Simulation summary

| Crystal | Symmetry | Functional | Average Bader charge of K [e] | Average Bader charge of Mn [e] | Average Bader charge of Si [e] | Average Bader charge of O [e] |
|---|---|---|---|---|---|---|
| K2MnSi4O10 | P-1 | r²SCAN+U | 0.88 | 1.56 | 3.33 | -1.67 |